With RPBE on r2SCAN geometries, we obtain for a K_Nb center in Nb₄N₃ in I4/mmm, no. 139 (energetically preferred site among the inequivalent ones) (remark: not checked against measurements) a solution energy of K relative to bulk K and bulk Nb of 4.38 eV.
With transition-state theory on RPBE//r2SCAN+rVV10, we obtain for the reaction SiHCl* → SiH* + Cl* (decomposition of an adsorbed fragment; the group's Cl moves to a surface Si atom that is two bonds from its site) bridging the two atoms of one dimer (Si and Si) on otherwise clean Si₀.₅Ge₀.₅(001)-(2×1) strained to the Si lattice constant (−2.0%) (cell cross-section 2.36 nm² parallel to the surface) (remark: r2SCAN+rVV10 missed its lab check on barriers; may be too high, as neighbouring dimers tilt alike at a saddle; one random arrangement of the alloy) a base-10 logarithm of the barrier-crossing rate constant in s⁻¹ at 400 °C of 8.0, a base-10 logarithm of the barrier-crossing rate constant in s⁻¹ at 600 °C of 9.0, a base-10 logarithm of the barrier-crossing rate constant in s⁻¹ at 800 °C of 9.7 and a base-10 logarithm of the barrier-crossing rate constant in s⁻¹ at 1000 °C of 10.2.
Calculations on the pre-reaction complex of the gas-phase protolysis MoBr₄ + HN(CH₃)₂ → Mo(N(CH₃)₂)Br₃ + HBr (triplet spin state) with PW6B95-D3(BJ)//ωB97X-D3(BJ) (remark: not checked against measurements) yield an enthalpy relative to the separated reactants at 298 K of -106.4 kJ/mol.
Calculations on Ni(Me-amd)2 adsorbed on Al/Ni-terminated NiAl(110) precovered with 12.2 Al per nm² (1.64 nm² cell, Me-amd: N,N'-dimethylacetamidinate) with rev-vdW-DF2 (remark: the surface itself rearranges; an adsorbed state may be short-lived) yield a shortest Ni–Al bond length between adsorbate and surface of 2.31 Å, a shortest N–Al bond length between adsorbate and surface of 1.92 Å, a d_max(C-N) within the adsorbate of 1.49 Å, a maximum C-C bond length within the adsorbate of 1.51 Å and a d_max(Ni-N) within the adsorbate of 2.01 Å.
With binary-encounter-Bethe (BEB) theory on Hartree-Fock orbitals with an ωB97M-V threshold, we obtain for gaseous CoCp(PMe3) (name: (cyclopentadienyl)(trimethylphosphine)cobalt) (remark: not checked against measurements) a peak electron-impact total ionization cross section (TICS) of 26.3 Å² and an electron energy at the ionization cross section maximum of 78 eV.
With GGA-PBEsol, we obtain for in-plane Rh-vacancy migration at the Σ3(112)[11̄0] symmetric tilt GB in RhAl (CsCl type) (remark: not checked against measurements) a migration barrier in the easiest direction minus the bulk's, plus the segregation energy of -0.69 eV.
With HSE06 ΔSCF on r2SCAN+rVV10 geometries, we obtain for a surface Hf atom (bonded to 5 O, and to F and Xe of the adsorbate; 1.0 Å below the adsorbate-free surface's top heavy atom) beside reacted XeF2 (split into Xe (on Hf) and 2 × F (on Hf)) on clean m-HfO₂(001) (adsorbed at an areal density of 0.95/nm²) (remark: its lab check passed, but had no case like this; the surface is metastable, as it has a lower form; its calibration, in a metal, may not carry over; other products may be lower; less sure for a transition metal in a compound) a Hf 4f7/2 binding energy (referenced to the vacuum level of the adsorbate-free surface, calibrated to one measured line) of 22.37 eV.
Calculations on an In atom (bonded to 6 O at 2.11 to 2.27 Å) in amorphous In-Ga-Zn oxide (In:Ga:Zn = 4:1:1) (defect-free, quenched sample 5) with r2SCAN meta-GGA (remark: such values missed their lab check, which had only other elements; a learned potential made the glass; the sign means little, as η is near 1) yield a quadrupole coupling constant C_Q of ¹¹⁵In of 131 MHz and an electric field gradient asymmetry parameter of 0.94.
With r2SCAN meta-GGA, we obtain for a nearest-neighbor Nᵢ–Si_Ga pair in wurtzite gallium(III) nitride in P6₃mc, no. 186 (charge +1, Cs symmetry, local vibrational mode: the 4th highest of 11) (remark: may lie within the host's longitudinal optical band) a harmonic vibrational frequency shift on substituting ³⁰Si for the defect's ²⁸Si of -3.0 cm-1.
With DD-r2SCAN + one-dimensional multiphonon theory with HSE06 coupling, we obtain for Au on Si's site next to interstitial vanadium (V, which isn't a vacancy) in diamond cubic Si in Fd-3m (net spin 2 μB at charge +2 and 1 μB at charge +1) (remark: may be a broken-symmetry spin state; such values missed their lab check badly, and real capture can be far faster) a direct multiphonon-emission cross section for valence-band hole capture at room temperature, q = +1 of 3.7e-16 cm².
Calculations on a Cl atom (in Cl2HSi; bonded to Si; Cl-Si 2.11 Å) of reacted SiHCl3 (split into Cl2HSi (on O) and Cl (on Zn)) on hydroxylated (0001) surface of wurtzite ZnO with 5.6 bridging OH groups per nm² (adsorbed at an areal density of 0.92/nm²) with r2SCAN+rVV10 (remark: the slab has an unscreened polarization field; other products may be lower) yield a vertical distance above the highest heavy atom of the adsorbate-free surface of 1.3 Å.
Calculations on a 5-atom cluster of cobalt on an α-cristobalite SiO₂(101) slab terminated with 4.9 single silanols nm⁻² (lowest-energy structure found, unreacted with the surface) with rev-vdW-DF2 (remark: the same calculation in r2SCAN+rVV10 missed its lab check; may include a change of the surface itself; rests on an intact structure that is metastable against reacting with the surface) yield a reaction energy for cluster(N) → cluster(N−1) + isolated adatom, all adsorbed of 2.63 eV.
Calculations on a Ge DB backed by three Ge atoms near the Ge(001)/HfO₂ interface (0.7 Å into the Ge from interface 2, the lower (001) face of Ge against HfO2, total charge 0, reaction: Ge-H → bare Ge + H in a nearby bond) with r2SCAN meta-GGA (remark: one path at one site in one model; only H's modes are counted; not checked against measurements) yield a zero-point energy correction to the forward activation energy, with hydrogen of -0.053 eV, a change in forward barrier height due to zero-point energy, deuterated of -0.037 eV, a zero-point vibrational energy correction to the reverse activation barrier, ordinary hydrogen (¹H) of -0.054 eV, a change in reverse barrier height due to zero-point energy, D case of -0.038 eV, a zero-point energy of the products minus that of the reactants, with hydrogen of 0.002 eV and a ΔZPE of reaction for D of 0.001 eV.
Calculations on the ligand transfer O* + SiF4 → O-SiF3* + F*, which hands F to a top Zr atom (originally bonded to 6 O) on bare monoclinic ZrO2(-111) (1.33 nm² cell) with rev-vdW-DF2//r2SCAN+rVV10 (remark: not checked against measurements; the ligand ends on another atom) yield a reaction energy relative to the separated reactants, at the most favorable site found of -1.82 eV.
Calculations on HCOO adsorbed on Ru(10-15) precovered with 1.2 dmbd per nm² (1.69 nm² cell, dmbd: 2,3-dimethylbutadiene) with rev-vdW-DF2 (remark: this method missed its lab check on clean surfaces; the clean surface's cell may differ in width) yield a change in adsorption energy relative to the clean surface (positive = weaker binding) of -0.03 eV.
Calculations on (Li, Ti)-codoped AlN in the rocksalt structure (2.08% and 4.17% of cation sites, respectively) (zero external stress, random alloy modelled by one Al₄₅Ti₂LiN₄₈ SQS) with r2SCAN+rVV10 (remark: this method missed its lab check) yield a total energy difference with respect to the wurtzite phase of 248.0 meV per formula unit.
Calculations on a Pd_Zn center in Zn₂SnO₄ (zinc orthostannate) in P4₁22, no. 91 (at the 4a Wyckoff position with 6 O nearest neighbours, average distance 2.13 Å) with HSE06 hybrid DFT yield a 0–0 transition energy for hole capture starting from charge state +1 of 1.67 eV, a reorganisation energy λ for hole capture by a centre of charge +1 of 1.27 eV, a mean phonon energy ħω for hole capture at q = +1 of 53 meV, a lower limit of the Huang-Rhys parameter for hole capture at q = +1 of 24.0 and a classical hole capture barrier (q = +1) of 0.03 eV.
With r2SCAN meta-GGA, we obtain for Si₃Ge (P-4m2) doped with arsenic to 3.8×10²⁰ cm⁻³ (1.04% of the silicon sites) (ordered alloy, periodic neutral dopants, 2Si+2Ge neighbor site, undoped r2SCAN lattice parameters, site sym. mm2) (remark: not checked against measurements; another form is close in energy, and other methods may prefer it) a SOC correction to EF − EC in a rigid-band model of the pristine host at equal electron density of -0.001 eV.
With RPBE on rescaled r2SCAN geometries, we obtain for one B atom captured by the N monovacancy in MoN (molybdenum mononitride) in Pnma, no. 62 (relative to the defect-free crystal, B adjacent to 6 Mo, B₂H₆ as B source and H₂ as by-product, pure N as reservoir for the removed N) (remark: not checked against measurements; the defect's cell may have distorted, which slightly raises its energy) a solution energy E_sol excluding zero-point energy of 0.70 eV and a ZPE-corrected solution energy (ZPE from r2SCAN) of 0.40 eV.
Calculations on an extra Pt atom in fluorosilicate glass (SiOF) with 7% F (charge 0, mean over cells' lowest sites) with PBEsol on r2SCAN geometries (remark: not checked against measurements; the glass is a bond-switching model) yield a formation energy in the Pt-rich limit (bulk Pt reference) of 3.77 eV and a dissolution energy with respect to a free Pt atom of -2.64 eV.
With transition-state theory with Eckart tunneling on r2SCAN-D4//ωB97X-D3(BJ), we obtain for the gas-phase proton-transfer reaction WO(OH)Cl₃ + H₂O → WO(OH)₂Cl₂ + HCl (remark: the same calculation in ωB97M-V missed its lab check on rates) a decadic logarithm of the reaction rate constant in cm³ per molecule per second at 100 °C in the high-pressure limit of -12.8, a decadic logarithm of the reaction rate constant in cm³ per molecule per second at 200 °C in the high-pressure limit of -13.0, a decadic logarithm of the reaction rate constant in cm³ per molecule per second at 300 °C in the high-pressure limit of -13.2 and a decadic logarithm of the reaction rate constant in cm³ per molecule per second at 400 °C in the high-pressure limit of -13.2.
Calculations on a short-circuited HfN(111)/ZrO₂(001)/HfN(111) capacitor with a polar Pca2_1 film and N-terminated electrodes (8-cation-layer film, NaCl-type HfN coherently strained to it, single domain, atomically abrupt interfaces, cubic fluorite as the polarization reference) with PBEsol with a finer k-mesh on r2SCAN+rVV10 geometries (remark: the same calculation in r2SCAN+rVV10 missed its lab check; an electrode reconstructed; includes any change in the interface's bonding) yield a change in electron Schottky barrier height on polarization reversal (P away from minus toward the electrode) of -0.18 eV.
With GGA-PBEsol, we obtain for a Ru_In center in cubic indium(III) oxide (site In (S₆), q = +2, 3 unpaired spins) a smallest eigenvalue of the on-site force-constant matrix of Ru of 23.8 eV/Å², an intermediate principal value of the onsite force-constant tensor Φii of the ruthenium atom of 33.2 eV/Å² and a Ru self-force constant along the stiffest principal axis of 33.2 eV/Å².
Calculations on SiHCl3 adsorbed on bare Cu(100) (coverage 0.99 per nm², reacted: split into SiHCl2 (on Cu) and Cl (on Cu), 1 Si-Cl bond opened) with rev-vdW-DF2 (remark: the same calculation in r2SCAN+rVV10 missed its lab check; other products may be lower) yield an E_ads for reactive adsorption from the gas phase (negative if exothermic) of -1.31 eV.